First-principles data

Task: estimate the r²SCAN+rVV10 result for AlScTe₃ in #36.
Answer: magnetic moment 0.0 μB/atom

Task: estimate the r²SCAN+rVV10 result for BaZnO2 in P3121.
Answer: magnetic moment 0.0 μB/atom

Q: What does r2SCAN meta-GGA give for B₃LaO₁₀Sr₄ in #8?
A: The magnetic moment is 0.0 μB/atom.

Q: What does r2SCAN meta-GGA give for rock-salt thallium iodide?
A: The magnetic moment is 0.0 μB/atom.

Q: What does r2SCAN meta-GGA give for BaMgSn2O6 in P4/mmm?
A: The magnetic moment is 0.0 μB/atom.

Task: estimate the r2SCAN meta-GGA result for PbSe₂Sn in #166.
Answer: magnetic moment 0.0 μB/atom

Q: What does r²SCAN+rVV10 give for GeInSe in #166?
A: The magnetic moment is 0.0 μB/atom.

Task: estimate the r2SCAN meta-GGA result for Ni₃Sn₅Sr₂ in #72.
Answer: magnetic moment 0.0 μB/atom

Q: What does r2SCAN meta-GGA give for FeO₆Sb₂ in #136 (remark: the magnetic order is undecided)?
A: The magnetic moment is 0.5 μB/atom.

Task: estimate the r2SCAN meta-GGA result for Mg₃PbRh₄ in #166.
Answer: magnetic moment 0.0 μB/atom

Q: What does r2SCAN meta-GGA give for As₃CaFe₅ in #11?
A: The magnetic moment is 0.4 μB/atom.

Q: What does r²SCAN+rVV10 give for Cs₂Se₅Th₂ in #64?
A: The magnetic moment is 0.0 μB/atom.

Q: What does r2SCAN meta-GGA give for AuY in #63?
A: The magnetic moment is 0.0 μB/atom.

Q: What does r2SCAN meta-GGA give for AgAl₂NaSe₄ in #82?
A: The magnetic moment is 0.0 μB/atom.

Task: estimate the r2SCAN meta-GGA result for Al₃Cu₇Y₂ in #10.
Answer: magnetic moment 0.0 μB/atom

Q: What does r2SCAN meta-GGA give for AlFe₂Ge in #225?
A: The magnetic moment is 0.0 μB/atom.

Q: What does revTPSS give for Sc2Al in P63/mmc?
A: The magnetic moment is 0.0 μB/atom.

Q: What does r2SCAN meta-GGA give for AlMgNO in #29?
A: The magnetic moment is 0.0 μB/atom.

Task: estimate the r2SCAN meta-GGA result for Cs3SbH2 in Pnma.
Answer: magnetic moment 0.0 μB/atom

Q: What does r²SCAN+rVV10 give for MgCr2S4 in Fd-3m?
A: The magnetic moment is 0.9 μB/atom.

Q: What does HSE06 hybrid DFT give for CdCu₂Se₄Si in #31?
A: The magnetic moment is 0.0 μB/atom.

Q: What does r2SCAN meta-GGA give for Cd₃In₂Se₆ in #146?
A: The magnetic moment is 0.0 μB/atom.

Task: estimate the r2SCAN meta-GGA result for MnScSi in #189.
Answer: magnetic moment 0.0 μB/atom

Task: estimate the r2SCAN meta-GGA result for Ba2P7Cl in P21/m.
Answer: magnetic moment 0.0 μB/atom

Q: What does r2SCAN meta-GGA give for GdSnZn in #194 (remark: the magnetic order is undecided)?
A: The magnetic moment is 2.5 μB/atom.

Task: estimate the r²SCAN+rVV10 result for orthorhombic lead(II) oxide.
Answer: magnetic moment 0.0 μB/atom

Task: estimate the r²SCAN+rVV10 result for CuGa3As2Se2 in P-4m2.
Answer: magnetic moment 0.0 μB/atom

Q: What does GGA-PBEsol give for VCr2C2 in Cmc21?
A: The magnetic moment is 0.0 μB/atom.

Q: What does r²SCAN+rVV10 give for Sn₂H₃CPO₃Cl₂ in #2?
A: The magnetic moment is 0.0 μB/atom.

Q: What does r2SCAN meta-GGA give for NiPtGe2 in P21/m?
A: The magnetic moment is 0.0 μB/atom.

Q: What does r2SCAN meta-GGA give for CuLa₄LiO₈ in #65?
A: The magnetic moment is 0.0 μB/atom.

Q: What does r2SCAN meta-GGA give for CoGa₃ in #136?
A: The magnetic moment is 0.0 μB/atom.